[harmonic transition-state theory on optB88-vdW//rev-vdW-DF2] the reaction RuO(C2H5)F3* → RuO(C2H4)F3* + H* on Ru(0001) (remark: the same calculation in rev-vdW-DF2 missed its lab check on barriers): log10 k_f(200 °C) in s⁻¹ = 4.6, log10 k_f(300 °C) in s⁻¹ = 6.0, log10 k_f(400 °C) in s⁻¹ = 7.0, lg(k_rev/s⁻¹) at 300 °C, site-normalised, unit coverages = 4.8